Ni2AuSn2 (space group P3m1), point defect Ni_Au⁰, 30-atom host supercell, chemical potentials taken from the elemental phases by rMS-RPBEl (remark: doubtful: it includes the strain energy of another functional's geometry) -> E_f 0.20 eV
TiCu6Al6 (space group C2/m), point defect C_i⁰, 26-atom host supercell, chemical potentials taken from the elemental phases by DFT-PBEsol -> E_f 1.93 eV
CePd2Ge2 (space group I4/mmm), neutral Ce vacancy, 25-atom cell, from the pure elements by SevenNet-l3i5 (machine-learned potential) -> E_f 3.07 eV
In3Al2AsSb4 (space group Imm2), neutral Sb vacancy (site 3 of 4), 30-atom cell, from the pure elements by DFT-PBEsol -> E_f 3.31 eV
Ba2NH (space group R3m), point defect v_H⁰, 28-atom host supercell, chemical potentials taken from the elemental phases by DFT (LDA) (remark: doubtful: it includes the strain energy of another functional's geometry) -> E_f 1.62 eV
Ca4Ni3Bi8 (space group P-4m2), neutral Bi vacancy (site 1 of 4), 30-atom cell, from the pure elements by DFT-PBEsol (remark: doubtful) -> E_f 0.92 eV
ZrNb2MoS8 (space group P3m1), point defect Mo_S⁰ (site 4 of 8), 36-atom host supercell, chemical potentials taken from the elemental phases by PET-OMat-S (machine-learned potential) (remark: doubtful: it includes the strain energy of another functional's geometry) -> E_f 3.29 eV
Pd2AuBi4 (space group R-3m), point defect Pd_Au⁰, 28-atom host supercell, chemical potentials taken from the elemental phases by r2SCAN+D3(BJ) -> E_f -0.32 eV
CaAl2As2 (space group R-3m), point defect As_Al⁰, 65-atom host supercell, chemical potentials taken from the elemental phases by DFT (LDA) (remark: doubtful: it includes the strain energy of another functional's geometry) -> E_f 1.74 eV
Hf3SSeTe4 (space group P3m1), point defect v_Te⁰ (site 3 of 4), 36-atom host supercell, chemical potentials taken from the elemental phases by PET-OMat-S (machine-learned potential) (remark: doubtful: it includes the strain energy of another functional's geometry) -> E_f 2.69 eV
Zn2SnSe4 (space group P-42m), neutral Se vacancy, 28-atom cell, from the pure elements by optB88-vdW (remark: doubtful: it includes the strain energy of another functional's geometry) -> E_f 1.51 eV
CaLa2Pt2 (space group P4/mbm), point defect v_Pt⁰, 30-atom host supercell, chemical potentials taken from the elemental phases by OFR2 (remark: doubtful: it includes the strain energy of another functional's geometry) -> E_f 2.54 eV